formula & symmetry & theory & ΔH$_f$ [eV/atom] \\
\hline
O$_4$PdScZn & C2/c & r²SCAN & -2.0 \\
Cu$_4$NiPd$_7$ & P-1 & r²SCAN & -0.1 \\
AlIrRhZn & F-43m & r²SCAN & -0.8 \\
RbMg2Cd2As3 & R-3m & r2SCAN+rVV10 & -0.6 \\